Computed values

vitreous Ta2O5, reaction Ta-O + H2S → Ta-SH + H-O of one molecule with one Ta-O bond, transition structure for scission of a representative 1.9 Å bond in a 141° Ta–O–Ta bridge, target Ta bound to 6 O, departing O to 2 Ta
functional: r2SCAN+rVV10
remark: a learned potential made the glass; other bonds change too; the attacked bond doesn't fully break
imaginary frequency (rest of the glass fixed): 563 cm⁻¹
d(Ta–O) between the attacked and leaving atoms: 1.99 Å
internuclear distance r between the attacked tantalum and the sulfur of the attacking molecule: 2.53 Å
distance between the S of the molecule and the transferred H: 1.50 Å
internuclear distance r from the migrating H to the leaving-group O: 1.33 Å

a-SiOC (9 at.% C, H-free, Si42C10O64 supercell), reaction Si-O + HBr → Si-Br + H-O of one molecule with one Si-O bond, at the top of the barrier, where Si bonded to 3 O and 1 C is attacked and O bonded to 2 Si (bond angle 125°) leaves, for one 1.68 Å bond chosen for a low TS
functional: r2SCAN+rVV10
remark: the glass is a bond-switching model
imaginary frequency (rest of the glass fixed): 45 cm⁻¹
d(Si–O) between the attacked and leaving atoms: 1.88 Å
internuclear distance r between the attacked silicon and the bromine of the attacking molecule: 2.99 Å
distance between the Br of the molecule and the transferred H: 1.84 Å
internuclear distance r from the migrating H to the leaving-group O: 1.08 Å

amorphous WO3, reaction W-O + H2O → W-OH + H-O of one molecule with one W-O bond, at one 1.76 Å bond picked for a low transition state, with the attacked W bonded to 5 O, and the leaving O to 2 W at an angle of 126° to the bond, at the transition state
functional: r2SCAN+rVV10
remark: a learned potential made the glass; other bonds change too; its cells are open ones, with large voids
imaginary frequency (rest of the glass fixed): 887 cm⁻¹
d(W–O) between the attacked and leaving atoms: 2.28 Å
internuclear distance r between the attacked tungsten and the oxygen of the attacking molecule: 2.05 Å
distance between the O of the molecule and the transferred H: 1.18 Å
internuclear distance r from the migrating H to the leaving-group O: 1.26 Å

hydrogenated amorphous silicon carbide (SiC:H) with 42% H (modelled as Si40C44H60), reaction Si-CH3 + CH3OH → Si-OCH3 + CH4 of one molecule with one Si-CH3 bond, at one 1.89 Å bond picked for a low product, with the attacked Si bonded to 4 C, and the leaving C to 3 H and 1 Si at angles of 104°, 109° and 122° to the bond, at the transition state
functional: r2SCAN+rVV10
remark: the glass is a bond-switching model
imaginary frequency (rest of the glass fixed): 883 cm⁻¹
d(Si–C) between the attacked and leaving atoms: 2.34 Å
internuclear distance r between the attacked silicon and the oxygen of the attacking molecule: 2.07 Å
distance between the O of the molecule and the transferred H: 1.15 Å
internuclear distance r from the migrating H to the leaving-group C: 1.38 Å